Calculated properties

With r²SCAN+rVV10, we obtain for tetragonal FeAl3 in P42/mnm a bulk modulus of 122 GPa.